Au2WS4 (P222) was studied in rev-vdW-DF2, where its relative energy E_rel (reference: P-42m ordering) equals 84.64 meV atom⁻¹.